[DFT (PBEsol)] LiAgIn₂Te₄ (I4̄): electron band mass = 0.10 m₀
[DFT (PBEsol)] NbZr₃CN₃ (Pmm2) (remark: doubtful: the k-mesh, or the interpolation on it, may be too coarse): electronic density of states near the Fermi level (within about 0.2 eV) = 0.330 states/eV per atom
[MS1] TaAlCu₄ (F4̄3m): electronic density of states near the Fermi level (within about 0.2 eV) = 0.825 states/eV per atom
[DFT (PBEsol)] RbK₅P₂ (P3m1), (0001) plane strained biaxially by -0.75%: strain energy per atom = 0.472 meV per atom, average in-plane stress (tensile positive) = -0.293 GPa
[HSE06 hybrid DFT] HgSiF₆ (R3̄), lattice fixed to that of HgGeF₆: calculated Eg^dir = 5.434 eV
[N12] Ba2AlGa3Te8 (P-42m): average volume per atom = 34.6 Å³/atom
[HSE06 hybrid DFT] W₂IrRu (P4/mmm): average volume per atom = 14.6 Å³/atom
[HSE06 hybrid DFT] ZrTe₂ (Fd3̄m): calculated band gap Eg = 0.00 eV
[r²SCAN+D3(BJ)-ATM] NaHClF (Pmn2₁): max. Γ phonon freq. (computed cell) = 2474 cm^-1, excess enthalpy over a mechanical mixture of Pnnm NaHF₂ and Pnnm NaHCl₂ = 7.960 meV per atom
[DFT-LDA] NaSrIrH6 (F-43m): ΔEf = -0.78 eV/atom
[HSE06 hybrid DFT] Hf₂TaWSi₂ (P4̄m2): electronic density of states near the Fermi level (within about 0.4 eV) = 0.309 states/eV per atom, max. Γ phonon freq. (computed cell) = 380.0 cm^-1
[DD-r²SCANH+SOC] K₂TaNbO₆ (Imm2), (010) plane strained biaxially by +2%: calculated band gap Eg = 4.55 eV [measured: unstrained KTa0.5Nb0.5O3 (alloy): band gap 3.6 eV]
[r2SCAN meta-GGA] NbPt₆Sn (P4/mmm): mass per unit volume = 17.88 g/cm^3, mean NN distance = 2.782 Å, lattice parameter a = 3.992 Å, unit-cell parameter c = 8.053 Å, average Pt-site bond length (12 nearest neighbors) = 2.831 Å
[HSE06 hybrid DFT] BaCaSnF₈ (Cm) (remark: doubtful: it includes the strain energy of another functional's geometry): excess enthalpy over a mechanical mixture of C2/m Ca₂SnF₈ and C2/m Ba₂SnF₈ = 19.75 meV per atom
[WC] hcp Ca (P63/mmc) (remark: doubtful: it includes the strain energy of another functional's geometry): E − E_fcc = -0.91 meV per atom
[PBEsol+D3(BJ)] Sr₇MgSi₄ (P4̄3m) (remark: doubtful: the gap is so narrow that the bands may be inverted): hole effective mass (harmonic mean over directions) = 0.638 m₀
[r2SCAN meta-GGA] Au₂ZnSiSe₂S₂ (C2): ΔEf = -0.39 eV/atom
[DFT-LDA] MoPt₃ (P6₃/mmc): electronic density of states near the Fermi level (within about 0.4 eV) = 0.827 states/eV per atom
[DFT (PBEsol)] Sr₃SeO₆ (R3̄): average volume per atom = 13.7 Å³/atom
[DFT-LDA] Li₂CdGeS₂Se₂ (C2): electron band mass = 0.20 m₀
[MACE-MPA-0 (machine-learned potential)] HgCd₄STe₄ (R3m), (0001) plane strained biaxially by -0.8%: strain energy per atom = 0.936 meV per atom, average in-plane stress (tensile positive) = -0.546 GPa
[r²SCAN+rVV10+SOC] La₄NiPt₃Si₄ (C2), at 1.5 GPa: average volume per atom = 21.2 Å³/atom
[r2SCAN meta-GGA] ScAlSn (I4/mmm): average volume per atom = 21.0 Å³/atom
[TPSSh] BeCdSi2As4 (I-4), -2.25% uniaxial strain along [001], other dimensions held: calculated band gap Eg = 1.71 eV